crystal  symmetry  system  lab value  theory  remark  result
AuV$_{4}$C$_{2}$S  P$\bar{6}$m2  -  -  DFT (r2SCAN)  -  calculated band gap 0.00 eV
SnTi$_{3}$  Pm$\bar{3}$m  Ga-for-Sn substitution (Ga$_{Sn}$), 1 out of 8  -  optPBE-vdW  -  substitution energy -0.15 eV
NiAlNO  P4/nmm  (101) surface, 12.5 Å film  -  hybrid DFT (HSE06)  doubtful: it includes the strain energy of another functional's geometry  surface energy 0.50 J/m²
Ta10Ge5Si  I422  -  -  DFT (PBEsol)  -  density of states within about 0.4 eV of the Fermi level 0.394 states/eV per atom; shear modulus (Hill average) 123.5 GPa; Young's modulus (Hill average) 311.5 GPa; elastic constant C11 407.4 GPa; elastic constant C12 116.5 GPa; elastic constant C13 141.6 GPa
copper(I) tetracyanoborate  P$\bar{4}$3m  W-for-Cu substitution (W$_{Cu}$), 1 out of 4  -  DFT (PBEsol)  -  net spin moment of the cell 1 μB; largest spin moment on one atom 0.153 μB
TaRhO$_{4}$ (001)  P2/c  7.7 Å thick  -  hybrid DFT (HSE06)  -  calculated smallest direct gap 2.198 eV
SrHN  I4mm  (100) surface, 9.4 Å film  -  hybrid DFT (HSE06)  -  electron affinity 1.29 eV
Ga$_{3}$In$_{5}$Te$_{8}$  I4/mmm  neutral missing Te atom (v$_{Te}$) (next to 1 Ga and 5 In), relative to the pure elements, supercell of 32 atoms  -  hybrid DFT (HSE06)  doubtful: it includes the strain energy of another functional's geometry  formation energy 1.65 eV
YNi2Zn4  P42/mnm  -  -  DFT (r2SCAN)  -  volume 15.0 Å³ per atom
Zr$_{4}$BN$_{2}$  Cmcm  O-for-N substitution (O$_{N}$), 1 out of 12  -  SevenNet-0 (machine-learned potential)  -  substitution energy -1.39 eV
SrZnSb2  I4/mmm  (100) surface, 4.4 Å film  -  DFT (PBEsol)  -  calculated smallest direct gap 0.193 eV
calcium oxide  -  -  longitudinal speed of sound 8.211 km/s (rock salt, 298 K, Hill average of single-crystal constants, pulse ultrasonics), transverse speed of sound 4.812 km/s (lime, polycrystal, 298 K, 98% dense, ultrasonic interferometry), Debye temperature 670 K (298 K, from elastic constants)  rigid-ion Morse (force field)  -  longitudinal speed of sound in a polycrystal 7.797 km/s; transverse speed of sound in a polycrystal 4.389 km/s; elastic Debye temperature 608.9 K
ZnAl$_{3}$Mn$_{4}$  I4/mmm  -  -  MACE-MPA-0 (machine-learned potential)  -  bulk modulus 136 GPa
Bi$_{2}$Sb$_{2}$Se$_{3}$Te$_{3}$  P2/m  -  -  HISS+SOC  doubtful: the gap is so narrow that the bands may be crossed or inverted  calculated band gap 0.13 eV
Cu$_{4}$TeSe$_{5}$  Pmmn  neutral missing Te atom (v$_{Te}$), relative to the pure elements, supercell of 40 atoms  -  hybrid DFT (HSE06)  doubtful: it includes the strain energy of another functional's geometry  formation energy 0.21 eV
AuMoZr$_{2}$  P4/mmm  -  -  AM05  -  density of states within about 0.4 eV of the Fermi level 0.804 states/eV per atom